Calculated properties

## Mg2Ag2AsP (P4/nmm), superlattice with 2/2 periodicity
mTASK results
conduction-band effective mass: 0.06 m0

## Ta6FeRu (Amm2), superlattice with 1/1 periodicity
DFT (PBEsol) results
formation enthalpy: -0.12 eV atom⁻¹

## OsN2 (Pnnm)
DFT (PBEsol) results
volume: 8.9 Å3/atom

## ZnRuPt3 (P2/m), superlattice with 1/1 periodicity
MS1 results
remark: doubtful: it includes the strain energy of another functional's geometry
formation enthalpy: -0.03 eV atom⁻¹

## NbRuCoPt (Pmmm)
DFT (r2SCAN) results
density of states within about 0.4 eV of the Fermi energy: 0.682 states/eV per atom

## RuSi2 (P4/mmm)
hybrid DFT (HSE06) results
remark: doubtful: it includes the strain energy of another functional's geometry
formation enthalpy: -0.54 eV atom⁻¹
experiment: RuSi2 (phase not stated): formation enthalpy -16 kcal/mol (298 K)

## Sc2TeS (R3m)
PET-OMAD-S (machine-learned potential) results
formation enthalpy: -1.65 eV atom⁻¹

## CoNiSi2 (Pmm2), 1 + 1 superlattice
DFT (r2SCAN) results
density of states within about 0.4 eV of the Fermi energy: 0.287 states/eV per atom
spin polarization around the Fermi energy: -27.45 %
maximum local spin moment: 0.524 μB